Calculated properties

Within HSE06, the neutral Sn vacancy in MgAgSn intermetallic (space group I4/mmm, no. 139) (30-atom cell) is found to have a density of states N(E) averaged over approximately E$_{F}$ ± 0.4 eV of 0.327 states/eV per atom.
Within rMS-RPBEl, a Cd atom occupying an In lattice site (site 4 of 5) in In$_{5}$GaP$_{2}$Sb$_{4}$ (space group Pmm2, no. 25) (1 in 10) (remark: doubtful) is found to have a total spin magnetic moment of the cell of 0.159 μ_B and a highest spin moment of any atom of 0.027 μ_B.
A (110) slab of V$_{3}$W intermetallic (space group Fm$\bar{3}$m, no. 225) (8.5 Å film) was studied in HSE06, where its density of states N(E) averaged over approximately E$_{F}$ ± 0.2 eV equals 0.840 states/eV per atom.
Within HSE06, a (100) slab of Pd$_{2}$Au$_{3}$Sn$_{2}$ intermetallic (space group C2/m, no. 12) (4.6 Å film) is found to have a workfunction of 4.34 eV.
A (001) slab of palladium boride Pd$_{2}$B (space group Pnnm, no. 58) (4.7 Å film) was studied in HSE06, where its calculated bandgap energy equals 0.00 eV.
Ga$_{2}$Se$_{2}$S$_{3}$ (space group Cm, no. 8) was studied in PBEsol (remark: doubtful), where its electron band mass equals 0.25 mₑ.
Within DSH+SOC, Cl substituting for Br (4-fold site) in TlSnBr3 (space group Cmcm) (1 in 18) is found to have a calculated width of the largest electronic gap close to E$_{F}$ of 2.909 eV and a calculated energy gap between occupied and unoccupied states of 2.909 eV.
Within WC, Mg2PtSn (space group P4/mmm) (remark: doubtful: it includes the strain energy of another functional's geometry) is found to have a ΔE$_{f}$ of -0.52 eV atom⁻¹.
Sn substituting for Ta in Zr2TaRh (space group P4/mmm) (1 in 8) was studied in rev-vdW-DF2 (remark: doubtful: it includes the strain energy of another functional's geometry), where its energy of substitution equals -0.63 eV.
A (10-10) film of La6AlSb2 (about 7 Å thick (on the ordered crystal's own axes)) was studied in r2SCAN, where its density of states N(E) averaged over approximately E$_{F}$ ± 0.2 eV equals 1.500 states/eV per atom.
A thin (110)-oriented layer of Bi$_{3}$SbS$_{6}$ (about 8 Å thick (on the ordered crystal's own axes), with Te for the outermost S) was studied in HSEsol, where its ionization potential equals 5.35 eV.
A neutral I interstitial in Li2TlI3 (space group P-4m2) (48-atom cell) was studied in rev-vdW-DF2, where its total spin magnetic moment of the cell equals 0.995 μ_B and its highest spin moment of any atom equals 0.233 μ_B.
Within WC, Cu$_{2}$HfS$_{2}$Se(100) surface (space group C2/m, no. 12) (9.2 Å film) is found to have a calculated minimum vertical band gap of 0.983 eV.
Y4Zn3Ga (space group R-3m) was studied in PBEsol, where its density of states N(E) averaged over approximately E$_{F}$ ± 0.4 eV equals 0.830 states/eV per atom.
A (110) slab of Ta$_{4}$Mo$_{5}$ intermetallic (space group I4/mmm, no. 139) (20.3 Å film) was studied in HSE06, where its calculated bandgap energy equals 0.00 eV.
Within PBEsol, a Hf atom occupying a La lattice site (13-fold site) in La$_{3}$Zn$_{2}$ intermetallic (space group I4/mmm, no. 139) (1 in 15) is found to have an a-axis lattice constant of 3.701 angstrom, a c of 18.94 angstrom, an average of the 13 shortest interatomic distances from the doping site of 3.368 angstrom and a relative variation of the volume per atom of -2.724 %.